Simulation summary

We ran DFT (PBEsol) on Ge2 Hf1 O6 Ti1 (space group R3m, rhombohedral) and found that its c13 is 77.74 GPa, its c33 is 139.7 GPa, its c44 is 33.27 GPa, its νH is 0.339, its speed of sound (longitudinal, polycrystalline) is 5.593 km/s and its shear sound speed (polycrystalline) is 2.759 km/s.